SiCH3 adsorbate on Si-terminated RhSi(011) with the MnP structure (lattice axes b < a < c) by rev-vdW-DF2 -> net Bader charge on the adsorbate 0.52 e, work function change on adsorption (one adsorbate per 1.58 nm²) -0.32 eV, highest harmonic wavenumber of the adsorbate 3036 cm-1